Simulation summary

compound; space group; theory; gravimetric heat capacity at constant volume (298 K) [kJ/(kg K)]
NbO2F; Cc; r2SCAN; 0.544